A neutral O vacancy (4-fold site) in NaLiNb2O6 (space group R3) (40-atom cell) was studied in r²SCAN, where its mean outward shift of the defect site's first shell of neighbours equals 0.029 Å and its largest shift of a host atom equals 0.143 Å. Within GGA-PBEsol, YScTaNbO8 (space group P2) is found to have a mean distance from Ta to its 6 nearest neighbours of 2.008 Å and a mean distance from Nb to its 6 nearest neighbours of 2.004 Å. Within r²SCAN, neutral interstitial S in Cd3Hg3SSe5 (space group P3m1) (36-atom supercell) is found to have a largest shift of a host atom of 1.415 Å. Within PET-OMAD-S (machine-learned potential), the (001) surface of KSbS2 (space group C2/c) (5.8 Å film) is found to have a surface energy of 0.2 J/m2. Within PET-MAD-S 1.6 (machine-learned potential), a neutral Bi antisite on the Tl site in thallium bismuth selenide TlBiSe2 (space group R-3m) (supercell size: 28 atoms, reference: pure elements) is found to have a formation energy of 1.5 eV. Within GGA-PBEsol, the iridium cobalt silicide IrCoSi2 (space group P2_1) is found to have a shortest distance between two atoms of 2.335 Å. the InGaPSb(11-20) surface (space group P3m1) (thickness t = 8.4 Å) was studied in GGA-PBEsol, where its mean distance to the nearest neighbour equals 2.488 Å, its distance between the film's outermost nuclei equals 7.609 Å and its shortest distance between two atoms equals 2.344 Å. Within HSE, the (11-20) surface of LiScTe2 (space group R3m) (9.2 Å film) is found to have a calculated smallest direct gap of 1.549 eV. N substituting for O (site 3 of 6) in Ta3NbO10 (space group Amm2) (1 in 20) was studied in r²SCAN, where its net spin moment of the cell equals 1 μB and its largest spin moment on one atom equals 0.581 μB. Within GGA-PBEsol, the indium gallium aluminum oxide InGaAl2O6 (space group R3) is found to have a transverse speed of sound in a polycrystal of 4.230 km/s and an elastic Debye temperature of 656.6 K. Within r²SCAN, Sb substituting for Ni in NiO (space group R-3m) (1 in 14) (remark: doubtful: the moment doesn't fit the electron count, so bands are partly filled on this k-mesh) is found to have a net spin moment of the cell of 2.078 μB and a largest spin moment on one atom of 1.565 μB. The (11-20) surface of CoNi2Si6 (space group P-3m1) (3.8 Å film) was studied in GGA-PBE, where its work function equals 4.4 eV.